When 3C-SiC (F-43m) is calculated with PET-OMAD-S (machine-learned potential), the energy difference ΔE with respect to the P3m1 phase is -208.9 meV/atom.